Within r2SCAN, the point defect V_Al^{×} in Al2Zn2MgBa (P-3m1, No. 164) (supercell of 24 atoms) is found to have a mean density of states in a window of roughly ±0.4 eV centred on E_F of 0.440 states/eV per atom.
Within r2SCAN, the point defect V_Ti^{×} (site 3 of 5) in ordered Zr0.25Ti1.75C (Pm, No. 6) (supercell of 36 atoms) is found to have a mean density of states in a window of roughly ±0.4 eV centred on E_F of 0.611 states/eV per atom.